platinum silicide (PtSi) (space group #62) | RPBE on rescaled r2SCAN geometries | bulk DOS at the Fermi level 0.243 states/(eV atom)
oxygen vacancy (V_O) in amorphous indium gallium oxide with In:Ga = 1:5, mean over samples | HSE06 + transition-state theory with r2SCAN prefactors (remark: a learned potential made the glass; not checked against measurements) | log D (base 10, D in cm²/s) at 100 °C with EF pinned at the CBM and trapping in the 0 charge state -24.6 | log D (base 10, D in cm²/s) at 200 °C with EF pinned at the CBM and trapping in the 0 charge state -19.7 | log D (base 10, D in cm²/s) at 300 °C with EF pinned at the CBM and trapping in the 0 charge state -16.5 | log D (base 10, D in cm²/s) at 400 °C with EF pinned at the CBM and trapping in the 0 charge state -14.2
SiI on Si-terminated CoSi2(111) | rev-vdW-DF2 | net QTAIM charge on the adsorbate 0.12 e | ΔWF on adsorption, 1.12 nm² per adsorbate -0.03 eV | top harmonic vibrational frequency of the adsorbed species 388 cm^-1
bare (101) surface of anatase TiO2, ordered monolayer of the thiol C4H10S (R-SH → RS* + H*, R = butyl, H* on a surface anion), 3.45 molecules per nm², 2 per cell | rev-vdW-DF2 (remark: protons moved, so the layer isn't quite the equation's product) | gauche defect count of the molecular tails 0 per cell | mean molecule–substrate bond count 1 per molecule | average S–Ti bond length (molecule–surface) 2.58 Å